[DFT-r2SCAN] stannite-type Cu2HgGeS4, vanadium atom occupying a germanium lattice site, sublattice concentration 1/4: lattice constant a = 5.511 Å, lattice constant c = 10.47 Å, mean distance from the doped site to its 4 nearest neighbours = 2.240 Å, change in volume per atom = -0.128 %